Compound; Space group; System; Functional; Calculated E_gap [eV]
La2CoNiO6; R-3, no. 148; applied [11-20]–[1-100] shear of +3.6%; DFT (PBEsol); 0.00
AgKH2; R3m; -; DD-RSH-CAM; 2.34
Sc2AsSe; R-3m, no. 166; -; HSE06 hybrid DFT; 0.00
barium sulfite; P21/m, no. 11; cell parameters taken from BaSeO3; HSE06 hybrid DFT; 5.91
KNaTeBrCl5; P1, no. 1; -; DD-r2SCANH; 4.99
Mg2SSe; P3m1, no. 156; -; HSE06 hybrid DFT; 3.89
W2S3Te; Pm, no. 6; -; r2SCAN+rVV10; 1.00
AgCuCdGeS4; I-4, no. 82; -; DFT (PBEsol); 0.30
CdZnGeSe4; I-4, no. 82; -; optB88-vdW; 0.83
CsInO2; R3m, no. 160; -; r2SCAN0; 4.68
MgHgS2; Pmc21; -; AM05; 1.25
germanium carbide; R-3m, no. 166; (10-10) in-plane biaxial strain of -1.5%; HSE06 hybrid DFT; 1.17